Computed values

- OH-terminated α-cristobalite SiO2(101) bearing 4.9 single Si–OH groups per square nanometer, C atom (in C7H11HfN; bonded to H, 2 C and Hf; one of 5 alike) of the adsorbed product of the step O-Hf(C5H5)(NMe2)2* + H → O-Hf(C5H5)(NMe2)* + HNMe2 (earlier: HfCp(NMe2)3 binds at O-H and loses NMe2 as HNMe2), adsorbate coverage of 0.61 per nm²: r²SCAN+rVV10 (remark: the product may have lower forms) bond length d(C-H) 1.08 Å, shortest C–C bond length 1.42 Å, largest bond length d(C–C) 1.43 Å, bond length d(C-Hf) 2.40 Å, height h above the top non-H atom of the adsorbate-free slab 3.3 Å